AM05 predicts that PtPdTe4 (space group P2/m) has a formation energy of -0.27 eV/atom.
r2SCAN meta-GGA predicts that SnSiO4 (space group Pmn21) (remark: doubtful: it includes the strain energy of another functional's geometry) has a formation energy of -2.26 eV/atom.
DFT (PBEsol) predicts that LuIr₃B₂ (space group P6/mmm) has a formation energy of -0.69 eV/atom.
PET-MAD-S 1.6 (machine-learned potential) gives AlBSb2 (space group P-4m2) a formation energy of 0.21 eV/atom.